r²SCAN+rVV10 gives NaPtGa2 (space group Pnma) a volume of 18.1 Å³ per atom.
RPBE gives the (01-15) surface of La2Ni2S (space group R-3m) an adsorption energy of N by RPBE of -1.04 eV.
hybrid DFT (HSE06) gives Tl2UO4 (space group Cmce) a calculated band gap of 3.06 eV.
DFT (r2SCAN) gives HfFe2B4 (space group Immm) a calculated band gap of 0.00 eV.